First-principles data

At the r2SCAN level, Li diffusing interstitially in Ti₃SiC₂ (No. 194) shows a Bader charge of Li in the lowest-energy configuration of 0.78 e, a magnetic moment of Li in the lowest-energy state of 0 Bohr magnetons, a defect relaxation volume in the ground state of 8.9 Å^3, a nearest lithium-silicon separation in the lowest-energy state of 2.22 Å and a nearest lithium-titanium separation in the lowest-energy state of 2.70 Å.
At the r2SCAN level, vacancy-mediated Li diffusion in TaB₂ (No. 191) (substitutional on the Ta site, paired with V_Ta) shows a Bader charge of Li in the lowest-energy configuration of 0.88 e, a magnetic moment of Li in the lowest-energy state of 0 Bohr magnetons, a defect relaxation volume in the ground state of -6.9 Å^3, a nearest lithium-boron separation in the lowest-energy state of 2.39 Å and a nearest lithium-tantalum separation in the lowest-energy state of 3.08 Å.